Simulation summary

optB88-vdW//r2SCAN+rVV10 predicts that an inhibitor layer of butanal (bound by butanal → C4H7O* + H*) on bare C54-TiSi2(001) (1.57 nm² cell) (remark: r2SCAN+rVV10 missed its lab check on layers' densities and losses; the slab has a lower form) has a saturation coverage (until sites run out or further molecules gain over 1.4 eV less than the first) of 4.5 molecules per nm². ωB97X-D3(BJ) gives gaseous GaMe3(NCMe) (name: (acetonitrile)trimethylgallium) a Ga-C distance (center to ligand) of 1.986 Å, a Ga-N distance of 2.238 Å, a C-Ga-C angle of 118 degrees and a C-Ga-N angle of 97 degrees. r2SCAN+rVV10//rev-vdW-DF2 gives AlI3 on Al/Ir-terminated IrAl(110) in the presence of preadsorbed chlorine (7.8 × 10¹⁴ atoms/cm²) (1.02 nm² surface supercell) (remark: the same calculation in rev-vdW-DF2 missed its lab check on clean surfaces; the layer rearranges into a higher form than its reference, and a lower one may exist) an adsorption energy (negative if bound) of -0.96 eV. binary-encounter-Bethe (BEB) theory on Hartree-Fock orbitals with an ωB97M-V threshold gives gaseous CCl2Br (name: bromodichloromethyl radical) (remark: not checked against measurements) a total electron-impact ionization cross section at 70 eV of 11.5 Å², a total electron-impact ionization cross section at 100 eV of 11.0 Å², a total electron-impact ionization cross section at 200 eV of 8.52 Å², a total electron-impact ionization cross section at 500 eV of 4.89 Å² and a total electron-impact ionization cross section at 1000 eV of 2.93 Å². r2SCAN gives B_i in cubic TiN (Fm-3m) (energetically preferred site, B with 3 N and 1 Ti neighbors, B2H6 as the B source, H2 released) (remark: not checked against measurements) a solution energy (without zero-point energy) of 5.47 eV and a solution energy (with zero-point energy) of 5.18 eV. r2SCAN gives Ru at the coincidence interface of Cu(111) with Ru(0001) (substituting for Cu 3.2 Å from the interface plane, one solute atom per 0.72 nm², matched at 13:12 surface cells, rotated by 16.1°, Ru strained by -2.7% and -2.7%) (remark: not checked against measurements; an idealized interface, with no sites tried inside the Ru) a segregation energy from a substitutional site in bulk Cu (negative if bound) of 0.02 eV. a mean-field microkinetic model on r2SCAN+rVV10//rev-vdW-DF2 (worse than guessing on published processes) gives the RhCp(C2H4)2/O3 thermal ALD process for Rh on Rh(211) (doses: 10 Pa for 2 s then 100 Pa for 10 s, with 5 s purges) (remark: this model missed its lab check; every site acts as a step edge in the model; the precursor already loosens a ligand as it lands; the model has no sink for the precursor's carbon, so any that stays limits growth; saturation is unsure, as dense layers rebuild the surface; the slab's lower magnetic state isn't used; self-limited growth) a net Rh growth per cycle (300 °C) of 3.7 atoms/nm² and a net Rh growth per cycle (400 °C) of 3.7 atoms/nm². rev-vdW-DF2 predicts that the reaction HF* + O* → OH* + F* on W(110) has a F-H distance in the transition state (breaking bond) of 1.10 Å, a H-O distance in the transition state (forming bond) of 1.28 Å, a magnitude of the transition state's imaginary frequency (rigid slab) of 313 cm-1, a net Bader charge on the adsorbate in the transition state of -1.24 e and a zero-point correction to the forward barrier of -0.02 eV. r2SCAN gives an H atom (of a hydroxyl; nearest O at 0.977 and 1.87 Å; its O has Ga at 1.90 Å (which has 4 O), Zn at 2.10 Å (5 O)) at interstitial H (charge -1; as a hydroxyl; nearest metals Ga at 2.3 Å, In at 2.4 Å, In at 2.6 Å, Zn at 2.7 Å and In at 2.7 Å) in a-In–Ga–Zn–O with cation ratio In:Ga:Zn = 4:1:1 (remark: such values missed their lab check, which had only other elements; a learned potential made the glass; metals trap two of the electrons, and in HSE06 such forms are almost never as stable as charge +1) a quadrupole coupling C_Q of ²H of 0.251 MHz and a field-gradient asymmetry η of 0.04. rev-vdW-DF2 gives the band of the antisymmetric C-H stretch of CH3 bonded to N (the lower in wavenumber of 2 such; 2 modes per cell) at the reacting site after the step O-H* + SiMe2(NMe2)2 → O-SiMe2(NMe2)* + HNMe2 on α-cristobalite SiO2(101) with 4.9 single silanols per nm² (1.6 nm² cell) (remark: the product may have lower forms) a mean length of the stretching bonds of 1.105 Å. RPBE//rev-vdW-DF2 predicts that the surface reaction CH3N(CH)CH2_ads → CH3N(C)CH2_ads + H_ads on single-crystal Ir(111) has an activation barrier from the adsorbed reactant of 0.76 eV. optB88-vdW//r2SCAN+rVV10 gives the reaction [C6H4N3]* + HfCp(NMe2)3 → NMe2* + [C6H4N3]Hf(C5H5)(NMe2)2* (HfCp(NMe2)3 = (cyclopentadienyl)tris(dimethylamido)hafnium) at a full inhibitor layer of benzotriazole (bound by benzotriazole → C6H4N3* + ½ H2; 4.7 per nm²), less one molecule per cell, on clean (111) surface of copper (1.48 nm² surface unit cell) (remark: not checked against measurements; a surface atom is drawn up, over an unknown barrier) a reaction energy (from the separated reactants to the adsorbed products) of -0.21 eV. r2SCAN+rVV10//rev-vdW-DF2 predicts that the elementary step CH3C(O)NCH* + O* → CH3C(O)NC* + OH* on Ru(10-15) (remark: not checked against measurements) has a reaction energy (each species adsorbed separately) of -0.16 eV. PBEsol at r2SCAN's lattice predicts that the Au_Si–C_Si center in Si (charge -1, C3v symmetry, local vibrational mode: the only one, 2-fold degenerate) has a harmonic wavenumber (64-site cell, one k-point) of 690 cm-1. CCSD(T)//ωB97X-D3(BJ) predicts that the gas-phase dissociative ionization e⁻ + Si(nBu)Cl2 → Si(nBu)Cl + Cl⁺ + 2 e⁻ (remark: not checked against measurements) has a thermochemical threshold energy at 0 K of 16.22 eV. PBE0-D3(BJ)//ωB97X-D3(BJ) predicts that the gas-phase ion-pair formation e⁻ + C3F6 → C2F3⁻ + CF3⁺ + e⁻ (parent molecule: hexafluoropropene) (remark: not checked against measurements) has a thermochemical threshold energy at 0 K of 11.47 eV. rev-vdW-DF2 with HSE06 band edges gives Ti on Hf's site in HfZrO4 (P21) (an ordered alloy, with the pure elements as reservoirs) (remark: not checked against measurements) a formation energy with Fermi level in mid gap of 1.73 eV and a most stable charge with Fermi level in mid gap of 0.00 e. PBEsol predicts that polar orthorhombic (Pca21) Hf0.5Zr0.5O2 with Y on 3.12% of the cation sites, Gd on 3.12% of the cation sites and compensating vacancies on 1.56% of the O sites (stress-free, one quasi-random Hf15Zr15YGdO63 cell, uniform polarization reversal with oxygen crossing the cation planes, through Pbcm) (remark: not checked against measurements) has a switching barrier of 146.3 meV per formula unit, an energy of the reversed state relative to the start, with the dopants left in place of 3.2 meV per formula unit and a spontaneous polarization (half the charge switched along c) of 66.2 μC/cm². HSE06 on r2SCAN geometries predicts that a Zn atom (bonded to 4 O at 1.87 to 2.04 Å) in amorphous In-Ga-Zn oxide (In:Ga:Zn = 2:1:1) (defect-free, quenched sample 6) (remark: such values missed their lab check; a learned potential made the glass; the sign means little, as η is near 1) has a quadrupole coupling C_Q of ⁶⁷Zn of -18.3 MHz. ωB97M-V//PBE0-D3(BJ) predicts that the gas-phase reaction TiCp2Cl2 + H2O → TiCpCl2(OH) + CpH (remark: not checked against measurements) has a reaction enthalpy at 298 K of -4.4 kJ/mol, a Gibbs energy of reaction at 298 K and 1 bar of -22 kJ/mol, a Gibbs energy of reaction at 500 K and 1 bar of -34 kJ/mol and a Gibbs energy of reaction at 700 K and 1 bar of -46 kJ/mol. HSE06 predicts that interstitial C in α-Al2O3 (R-3c) (net spin 1 μB at charge +1 and 0 μB at charge 0, in a metastable form at charge +1) (remark: one charge is never the lowest (negative U)) has a transition level above valence band (+1/0) of 3.69 eV and a transition level below conduction band (+1/0) of 4.42 eV. PBEsol ΔSCF on r2SCAN+rVV10 geometries predicts that an N atom (bonded to 2 C and Sn, and to Ga of the surface; one of 2 alike) of intact adsorbed Sn(NMe2)4 on amorphous InGaZnO4 bearing 6.9 OH groups per square nanometer (adsorbed at a surface density of 0.86 × 10¹⁴ per cm²) (remark: its lab check passed, but had no case like this; one small patch, and a learned potential made the glass; the surface is metastable, as it has a lower form; at best metastable, as a reacted form is lower) has a core-level N 1s binding energy (from the vacuum level of the adsorbate-free surface, calibrated to one measured line) of 403.86 eV. RPBE on r2SCAN+rVV10 geometries gives one Ga atom on free-standing monolayer 1T-HfS2 with one S vacancy in the upper face (remark: the same calculation in r2SCAN+rVV10 missed its lab check) a binding energy (at its deepest site, against the free atom, positive if bound) of 1.83 eV, an energy relative to the free atom (at the transition state for passing through) of 0.84 eV, an energy relative to an adatom on the pristine sheet (at its deepest site) of 0.00 eV and an energy relative to an adatom on the pristine sheet (at the transition state for passing through) of 2.66 eV. HSE06 ΔSCF on r2SCAN+rVV10 geometries gives a C atom (in C5H13AlO; bonded to H, O and 2 C) of reacted AlMe2(OiPr) (inserted into a surface Ge-Si bond) on Si0.5Ge0.5(100)-(2×1), with one H on each dimer atom (coverage 0.82 per nm²) (remark: not checked against measurements; one random arrangement of the alloy; other products may be lower; less sure, as electrons probably drifted into a level that the hole pulls down) a core-level C 1s binding-energy shift (relative to C bonded to H, O and 2 C in gaseous AlMe2(OiPr)) of -0.03 eV. PBEsol predicts that hexagonal GaCuZr (P6_3/mmc) (geometry optimized at the r²SCAN level) (remark: the lattice has imaginary phonons at 295 K in one or more functionals) has a product ρλ of resistivity and mean free path (constant mean free path, along a) of 12.0 ×10⁻¹⁶ Ω m², a product ρλ of resistivity and mean free path (constant mean free path, along c) of 8.48 ×10⁻¹⁶ Ω m² and a product ρλ of resistivity and mean free path (constant mean free path, from the conductivity's mean over directions) of 10.6 ×10⁻¹⁶ Ω m². LAK + Boltzmann transport with a constant relaxation time predicts that SrAu2Ga2 (P4/nmm) (r2SCAN structure) (remark: the same calculation in r2SCAN missed its lab check on Hall coefficients for a constant mean free path; the mean Hall coefficient's sign depends on the scattering that is assumed; so anisotropic that a polycrystal's value can lie far from the mean) has an ordinary weak-field Hall coefficient at 295 K (negative if electron-like) (field along a) of -0.142 ×10⁻¹⁰ m³/C, an ordinary weak-field Hall coefficient at 295 K (negative if electron-like) (field along c) of -0.386 ×10⁻¹⁰ m³/C and an ordinary weak-field Hall coefficient at 295 K (negative if electron-like) (averaged over directions) of -0.224 ×10⁻¹⁰ m³/C. ωB97M-V//ωB97X-D3(BJ) predicts that gaseous CHF2CF2CHF (remark: not checked against measurements) has an adiabatic electron affinity (the anion is in loosely held pieces) of 2.53 eV. HSE06 + Boltzmann transport with a constant mean free path gives orthorhombic Al2Ba3Ge2 (Immm) (r2SCAN-optimized geometry with lattice parameters a < b < c) (remark: not checked against measurements) a transverse orbital magnetoresistance Δρ/ρ (averaged over three axes, with field times mean free path at 100 T nm) of 0.98 %, a transverse orbital magnetoresistance Δρ/ρ (averaged over three axes, with field times mean free path at 1000 T nm) of 43 %, a longitudinal orbital magnetoresistance Δρ/ρ (averaged over three axes, with field times mean free path at 100 T nm) of 0.30 % and a longitudinal orbital magnetoresistance Δρ/ρ (averaged over three axes, with field times mean free path at 1000 T nm) of 5.1 %. transition-state theory on optB88-vdW//r2SCAN+rVV10 gives the reaction [C2H2N3]* + Hf(NMe2)4 → NMe2* + [C2H2N3]Hf(NMe2)3* (Hf(NMe2)4 = tetrakis(dimethylamido)hafnium) at a full inhibitor layer of 1,2,4-triazole (bound by triazole + OH* → C2H2N3* + H2O; 4.2 per nm²) on amorphous HfO2 surface bearing 6.7 OH groups per nm² (1.19 nm² supercell, gas pressure 10 Pa) (remark: not checked against measurements; an unconfirmed saddle; one patch of a glass that a learned potential made; the product can fall back, so it assumes a further step that takes 1 s; with estimated vibrations) a log10 of the net rate per site in s⁻¹, ignoring competing reactions (150 °C) of -8.3, a log10 of the net rate per site in s⁻¹, ignoring competing reactions (250 °C) of -10.6 and a log10 of the net rate per site in s⁻¹, ignoring competing reactions (350 °C) of -12.3. ωB97M-V//ωB97X-D3(BJ) gives gaseous GaMe2Et (name: ethyldimethylgallium) a change in the cation's energy on relaxing from the neutral's geometry of -1.00 eV. r2SCAN+rVV10//rev-vdW-DF2 gives the dissociation of adsorbed NHN into adsorbed N2 and H on the Hf/N-terminated HfN(100) surface (remark: not checked against measurements; the program warned about an electronic state) a reaction energy (each species adsorbed separately) of -0.19 eV. r2SCAN ΔSCF predicts that an O atom (of a hydroxyl; neighbours In at 2.20 Å (which has 5 O), In at 2.25 Å (5 O); H at 0.972 Å; 0.97 Å from the defect) at an O vacancy holding two H (charge +2; as one H on metal and a hydroxyl; the missing O was bonded to 4 In; nearest metals In at 2.1 Å, In at 2.3 Å, In at 2.6 Å, In at 2.6 Å and In at 3.3 Å) in a-In–Ga–Zn–O with cation ratio In:Ga:Zn = 4:2:3 (remark: a learned potential made the glass; without the cell's charged background, about 0.2 eV higher per unit of positive charge) has a core-level O 1s binding-energy shift (relative to its element's mean in the defect-free film) of 1.70 eV.